First-principles data

- Na2HgS2 in I4/mmm: hybrid DFT (HSE06) lattice constant a 4.086 Å, lattice constant c 15.80 Å, density 3.911 g/cm³, mean distance to the nearest neighbour 2.551 Å
- PtAg₃Yb₄Sb₄ in P4̄3m: DFT (r2SCAN) density 9.353 g/cm³, mean distance to the nearest neighbour 2.870 Å, lattice constant a 6.705 Å, mean distance from Pt to its 8 nearest neighbours 2.855 Å, mean distance from Ag to its 8 nearest neighbours 2.920 Å
- LuYO₂H₂ in P4̄m2, at the lattice parameters of LaYO₂H₂: DFT (r2SCAN) calculated band gap 3.8 eV
- BiOsBa₂O₆ in R3̄, under 3 GPa pressure: HISS (remark: not the ground state) lowest optical phonon at the zone centre (negative if imaginary) 34.96 cm⁻¹